With WC, we obtain for the (10-10) surface of TlBaSb (P6_3mc, no. 186) (d_slab = 4.2 Å) an electron affinity χ of 2.7 eV.